[PET-MAD] chalcopyrite lithium gallium ditelluride (space group I4̄2d, tetragonal), temperature: 800: CTE anisotropy Δα (max − min over a, b and c) between 300 K and 800 K, from MD using a universal MLIP = 43.4 10⁻⁶/K
[PET-OMat] cubic F₆VZr (space group Fm3̄m, cubic), temperature: 800: CTE anisotropy Δα (max − min over a, b and c) between 300 K and 800 K, from MD using a universal MLIP = 0.0 10⁻⁶/K